- a-InGaZnO (In:Ga:Zn = 2:3:1), O atom (bonded to 2 In and 1 Ga at 1.82 to 2.13 Å), pristine, quenched model 4: DFT (r2SCAN) (remark: such values missed their lab check; a learned potential made the glass) nuclear quadrupole coupling constant C_Q of ¹⁷O 5.15 MHz, asymmetry parameter η of the electric field gradient tensor 0.41
- a-SiO2 with 4.1 OH/nm², reaction O-H* + O-TiBr3* → (O)2TiBr2* + HBr (later ligand exchange; following O-H* + TiBr4 → O-TiBr3* + HBr; the grafted Ti is bonded to one O and one OH of the surface), cell cross-section 1.45 nm² parallel to the surface: r2SCAN+rVV10 (remark: this method missed its lab check on barriers; one patch of a glass that a learned potential made) E_act 0.59 eV, backward barrier from the adsorbed products 0.38 eV
- AlH2(hfac) adsorbed on Al/Cu-terminated η2-CuAl(001) (axes b < c < a), hfac: hexafluoroacetylacetonate: detailed balance with unit sticking on rev-vdW-DF2 (remark: this method missed its lab check on binding energies) log10(kd/s⁻¹) for desorption at 200 °C -16.1, log10(kd/s⁻¹) for desorption at 300 °C -9.9, log10(kd/s⁻¹) for desorption at 400 °C -5.6
- CuI adsorbed on Al/Cu-terminated θ-CuAl2(101): detailed balance with unit sticking on r2SCAN+rVV10//rev-vdW-DF2 (remark: the same calculation in rev-vdW-DF2 missed its lab check on binding energies) log10(kd/s⁻¹) for desorption at 200 °C -24.3, log10(kd/s⁻¹) for desorption at 300 °C -17.3, log10(kd/s⁻¹) for desorption at 400 °C -12.5
- rock-salt ZrN, Pd_Zr: RPBE (remark: not checked against measurements) Ω_rel 3.1 Å³, lowest (most negative or least positive) strain derivative of the formation energy among defect orientations, (001) biaxial tension -90 meV/%, maximum dE_f/dε over defect orientations for biaxial tensile strain in the (001) plane -62 meV/%, lowest slope of formation energy vs. tensile strain among defect orientations, uniaxial stress along [100] -37 meV/%, dE_f/dε for uniaxial stress ∥ [100] (ε > 0 in tension, max. over orientations) -14 meV/%
- migration of the O atom deeper into TaSi2 at its Si-terminated (10-12) surface, 9.8 oxygen adatoms per square nanometer (10 per cell), all left on the surface but the most weakly bound, which moves from its best surface site to its best buried site no deeper than 2.15 Å: r2SCAN+rVV10 + harmonic transition-state theory on rescaled rev-vdW-DF2 geometries and vibrations (remark: not checked against measurements; metastable, as a structure with one of the layer's atoms under the surface lies lower; a whole plane shifted sideways, so it may depend on the slab's size) common logarithm of the first-order rate constant (s⁻¹) at 200 °C -12.0, common logarithm of the first-order rate constant (s⁻¹) at 300 °C -7.6, common logarithm of the first-order rate constant (s⁻¹) at 400 °C -4.5
- SiH3N(CH3)2/C54-TiSi2(111) (Si-terminated, Si precoverage 8.8 nm⁻²), 1.36 nm² of surface per periodic cell: rev-vdW-DF2 shortest interfacial N–Si bond, adsorbate N to surface Si 2.01 Å, carbon–nitrogen bond length in the adsorbate 1.50 Å, nitrogen–silicon bond length in the adsorbate 1.84 Å, largest Si-H bond length inside the adsorbate 1.49 Å
- reaction Pt(acac)2(g) + 2 Al(CH3)3(g) → Pt(s) + 2 Al(acac)(CH3)2(g) + 1/2 C2H4(g) + CH4(g), acac: acetylacetonate: ωB97M-V with measured sublimation enthalpies (remark: this method missed its lab check) ΔHr at 298 K -6.38 eV
- MoSi2 (C11b) (211) twin boundary with Mn on Si sites, solute swapped for a Si atom 1.2 Å from the plane of the boundary, one per 0.85 nm² of boundary area: DFT (r2SCAN) (remark: not checked against measurements) bulk-to-segregation-site energy difference for the solute, substitutional in bulk MoSi2 as reference (negative = exothermic segregation) -0.60 eV
- O vacancy with added 2 H near the interface of amorphous Al2O3 on SnO(001), depth in a-Al2O3 = 1.1 Å, relative to interface 1: TASK (remark: one site in one model; shallow levels aren't counted) q (E_VBM ≤ EF ≤ E_CBM, SnO) 0.00 e
- bare TiN(100), surface Ti atom (bonded to 5 N, and to Cl of the adsorbate; 0.1 Å below the adsorbate-free surface's top heavy atom; one of 3 alike) beside the adsorbed product of the step ZrCl4 → ZrCl3* + Cl*, coverage 0.86 per nm²: r2SCAN on r2SCAN+rVV10 geometries (remark: the product may have lower forms) ground-state partial charge on Ti from Bader analysis 1.80 e, Bader charge on core-ionised Ti, counting the hole's positive charge 1.42 e, peak-to-peak variation of the initial-state titanium 2p3/2 shift among like atoms 0.18 eV
- hydroxylated hexagonal La2O3(0001), with 10.0 OH per nm², surface O atom (bonded to H and 2 La, and to Al of the adsorbate; donating an H bond to O; 0.1 Å above the adsorbate-free surface's top heavy atom) beside the adsorbed product of the step O-AlMe2* + H2O → O-AlMe(OH)* + CH4 (earlier: AlMe3 monomer binds at O-H and loses Me as CH4), coverage 0.83 per nm²: PBEsol ΔSCF on r2SCAN+rVV10 geometries (remark: its lab check passed, but had no case like this; one of several forms of this termination; the surface is metastable, as it has a lower form; the product may have lower forms; a little less sure, as it converged slowly) BE(O 1s) relative to E_vac of the surface prior to adsorption (single-line experimental calibration) 535.25 eV
- amorphous ternary oxide containing indium and zinc in a mole ratio of 1 to 2, O atom (bonded to 2 In and 2 Zn; 3.90 Å from the defect) at interstitial H (charge -1; as a hydroxyl; nearest metals Zn at 2.3 Å, Zn at 2.5 Å, In at 2.6 Å, In at 2.6 Å and In at 2.8 Å): LAK on r2SCAN geometries (remark: such values missed their lab check; a learned potential made the glass; it may ionize in a larger cell; metals trap two of the electrons, and in HSE06 such forms are almost never as stable as charge +1; includes a lasting rearrangement of the glass) nuclear quadrupole coupling constant C_Q of ¹⁷O 2.56 MHz
- gaseous Ti(NHtBu)(OMe)3, name: (tert-butylamido)trimethoxotitanium: ωB97X-D3(BJ) titanium–nitrogen distance 1.887 Å, shortest central atom–ligand distance d(Ti–O) 1.793 Å, longest Ti(center)–O(ligand) distance 1.803 Å, smallest N–Ti–O valence angle 106 °, largest ∠N–Ti–O 113 °, smallest angle between two Ti–O bonds at the same Ti atom 106 °
- orthorhombic Hf0.5Zr0.5O2(100) on amorphous SiO2, Si atom (bonded to 3 O at 1.60 to 1.75 Å and 1 Hf at 2.96 Å; 1.3 Å from the defect's centre; 0.2 Å into the amorphous SiO2 from the interface) at an O vacancy (charge 0; 0.4 Å into the orthorhombic Hf0.5Zr0.5O2 from the interface) in a stack: HSE06 ΔSCF (remark: atoms' shifts narrowly missed their lab check; one small model of the interface; the alloy is an ordered stand-in; the frozen core made Si's shifts 12% too large in test molecules) defect-induced shift in the Si 2p binding energy of the same atom -1.18 eV
- monoclinic HfO2, La_Hf-W_Hf, charge +2, spin 1/2, about C1 symmetry, nucleus: Hf with 7 O at 2.01 to 2.24 Å, 2.22 Å from the atom with the most spin: hybrid DFT (HSE06) N↑ − N↓ in the atom's Voronoi cell -0.005 electrons, d-projected spin magnetization within the atom's PAW sphere -0.004 electrons
- alpha-Al2O3 [R-3c], Ag on Al's site, net spin 1 μB at charge +1 and 2 μB at charge 0: HISS (remark: from an extrapolated curve; such barriers missed their lab check, and real ones can be far lower) classical hole-capture energy barrier from the crossing of the configuration-coordinate curves, initial charge 0 0.08 eV
- a-InGaZnO (In:Ga:Zn = 3:1:1), Zn atom (bonded to 4 O and 1 H; to 4 O without the defect; 1.99 Å from the defect) at an O vacancy with one H 2.2 Å away (charge -1; as H on metal; the missing O was bonded to 4 In; the metals nearest to the vacant site are In at 1.8 Å, In at 2.0 Å, In at 2.4 Å, In at 2.6 Å and In at 3.7 Å): LAK on r2SCAN geometries (remark: such values missed their lab check; a learned potential made the glass; it may ionize in a larger cell; metals trap two of the electrons, and in HSE06 such forms are almost never as stable as charge +1) ⁶⁷Zn quadrupole coupling C_Q (eQV_zz/h) -14.4 MHz
- SiH3CH3 adsorbed on Si-terminated PtSi(011) (axes b < a < c) precovered with 5.1 F per nm², 1.58 nm² cell: optB88-vdW//rev-vdW-DF2 (remark: the same calculation in rev-vdW-DF2 missed its lab check on clean surfaces; it may split as it lands) adsorption energy ΔE_ads (exothermic negative) -0.47 eV
- a-InGaZnO (In:Ga:Zn = 1:3:6), O atom (bonded to 2 Ga and 1 Zn; 1.85 Å from the defect) at interstitial H (charge +1; as a hydroxyl; nearest metals Zn at 2.4 Å, Zn at 2.4 Å, Zn at 2.5 Å, In at 2.8 Å and Ga at 2.8 Å): DFT (r2SCAN) (remark: such values missed their lab check; a learned potential made the glass; includes a lasting rearrangement of the glass) nuclear quadrupole coupling constant C_Q of ¹⁷O 3.74 MHz, asymmetry parameter η of the electric field gradient tensor 0.49
- cleavage of the Sn–O bond by aqueous OH⁻ in the Sn(OH)-OSnOH cluster model of SnO, explicit solvation by 3 extra waters, 1 molar etchant, hydrolytic mechanism: PBE0-D3(BJ)/SMD//B3LYP-D4 (remark: this method missed its lab check; no saddle was found, so a constrained structure stands in for it; includes the metal's uptake of water; the metal may hold too few waters; forms with a further bridge, which can be much lower, were left out) free energy change from the separate reactants to the Sn-O bond-breaking transition state at 25 °C -62.7 kJ/mol
- solid Fe(C7H9O2)3 (C7H9O2 has SMILES CC(=O)C1=C([O-])CCC1), molecular crystal, P21/c symmetry, primitive-cell Z = 4, hypothetical structure with the Al analogue as template: rev-vdW-DF2 (remark: this method missed its lab check on differences between like compounds; this functional's sublimation energies depend on the pseudopotentials) electronic sublimation energy (no vibrational corrections) 189.9 kJ/mol, ΔH_sub(298 K) estimated as ΔE_static − 2RT 184.9 kJ/mol, energy cost of breaking up the lattice into free molecules without geometry relaxation 198.5 kJ/mol, negative of the intramolecular strain energy in the crystal -8.6 kJ/mol
- the gas-phase ligand exchange Cu(P(CH3)3)(acac) + BH3 → CuH(P(CH3)3) + BH2OC(CH3)(CHC(CH3)(O)), acac: acetylacetonate: ωB97X-D3(BJ) ΔS_rxn at 298 K and 1 bar -2.8 J/(mol K), ΔZPVE from reactants to products 11.1 kJ/mol
- a-InGaZnO (In:Ga:Zn = 4:2:3), hydroxyl's O at interstitial H (charge -1; with two electrons trapped on metals): r2SCAN ΔSCF (remark: a learned potential made the glass; without the cell's charged background, about 0.2 eV higher per unit of positive charge; most sites may ionize in a larger cell; some sites include a lasting rearrangement of the glass; most sites are probably less stable than at charge +1) O 1s ⟨ΔEb⟩ over 24 sites (zero at the mean O binding energy of the film without defects) 1.13 eV, minimum ΔEB(O 1s) over 24 sites, referenced to the mean for O in the defect-free film 0.53 eV, ΔBE(O 1s) relative to the O mean in the defect-free film (max of 24 sites) 2.08 eV, O 1s core-level shift (CLS) from the mean O 1s binding energy of the defect-free film, averaged over the 6 sites with 2 In and 1 Zn nearest neighbours 1.17 eV
- interstitial hydrogen in amorphous indium tungsten zinc oxide (In:W:Zn = 3:1:2), structure 1, 155 atoms per cell: HISS + transition-state theory with r2SCAN prefactors (remark: a learned potential made the glass; the activation energy is too high, to judge by measurements on In-Ga-Zn oxides) base-10 logarithm of the defect diffusivity in cm²/s at 100 °C in the +1 charge state -16.2, base-10 logarithm of the defect diffusivity in cm²/s at 200 °C in the +1 charge state -13.2, base-10 logarithm of the defect diffusivity in cm²/s at 300 °C in the +1 charge state -11.3, base-10 logarithm of the defect diffusivity in cm²/s at 400 °C in the +1 charge state -9.9
- metathesis reaction HfHI3 + AlH3 → HfH2I2 + AlH2I in the gas phase: collision-limit rate theory on ωB97M-V//ωB97X-D3(BJ) (remark: not checked against measurements; no saddle was found, and the real rate may be far lower; the pair may be trapped as a complex) log10 of an upper bound on the high-pressure-limit rate coefficient in cm³ molecule⁻¹ s⁻¹ at 100 °C -14.2, log10 of an upper bound on the high-pressure-limit rate coefficient in cm³ molecule⁻¹ s⁻¹ at 200 °C -12.8, log10 of an upper bound on the high-pressure-limit rate coefficient in cm³ molecule⁻¹ s⁻¹ at 300 °C -11.9, log10 of an upper bound on the high-pressure-limit rate coefficient in cm³ molecule⁻¹ s⁻¹ at 400 °C -11.2
- TaN(001)/a-HfO2/TaN(001) MIM structure with 4.8 added oxygen atoms per nm², O atom (bonded to 1 Ta at 2.10 Å and 3 Hf at 2.12 to 2.34 Å; 2.6 Å from the defect's centre; 2.0 Å into the amorphous HfO2 from the electrode's outer plane) at an O vacancy (2.0 Å into the amorphous HfO2 from the electrode's outer plane) in a stack: LAK ΔSCF on r2SCAN geometries (remark: atoms' shifts narrowly missed their lab check; one small model of the interface; the stack has a lower, rebuilt form; includes a wider rearrangement of the stack; atoms move off their sites; the oxide's binding energies are probably too high) O 1s BE (vs. EF, calibrated to one measured line) 531.09 eV
- ZrO2:Ba (Pca2₁, 6.25% cation-site substitution, 3.12% of O sites vacant for charge balance), epitaxially strained to the (001) plane of the polar phase at -2% biaxial strain, in its own lowest-energy orientation, single Zr30Ba2O62 SQS: DFT (r2SCAN) (remark: not checked against measurements) relative energy (polar Pca2_1 film = 0) -21.0 meV per formula unit
- isolated Ti(ads) at step B (triangular microfacet) of Ag(111): transition-state theory on r2SCAN+rVV10 (remark: this method missed its lab check on barriers; the adatom is metastable, as it's lower once it enters or rearranges the surface) rate constant k(25 °C) per path for descent of the step by hopping 250 s⁻¹, rate constant k(100 °C) per path for descent of the step by hopping 24000 s⁻¹, rate constant k(250 °C) per path for descent of the step by hopping 4.5e+06 s⁻¹, rate constant k(400 °C) per path for descent of the step by hopping 8.1e+07 s⁻¹
- a single Ta adatom on bare β-Si3N4(0001): r2SCAN+rVV10 (remark: the surface is metastable, as it has a lower form) shortest adatom–N bond length at the saddle point of the hop with the lowest activation energy 1.84 Å, transition-state height above the clean surface's topmost atom, for the lowest-barrier hop 1.19 Å, net atomic charge from Bader analysis at the saddle of the easiest hop 1.11 e, adatom spin moment magnitude (Hirshfeld) at the lowest-barrier hopping saddle point 1.70 Bohr magnetons
- tetragonal (P42/nmc) HfO2:Y with Y at a cation-site fraction of 6.25% and compensating V_O at an O-site fraction of 1.56%, epitaxially strained to the (111) plane of the polar phase at -3% biaxial strain, in its own lowest-energy orientation, single Hf30Y2O63 SQS: r2SCAN+rVV10 (remark: this method missed its lab check; the tetragonal cell is distorted, and is tetragonal only on average) relative energy (polar Pca2_1 film = 0) -21.4 meV per formula unit
- hydroxylated wurtzite ZnO(0001) (5.6 bridging OH/nm²), band of the Hf-O stretch of O bonded to Hf and Zn (one mode per cell) at the reacting site after the step O-H* + HfCl4 → O-HfCl3* + HCl, cell covering 1.1 square nanometres: r2SCAN+rVV10 (remark: not checked against measurements; the slab has an unscreened polarization field; the product may have lower forms) infrared band strength per cell for out-of-plane polarisation 72 km/mol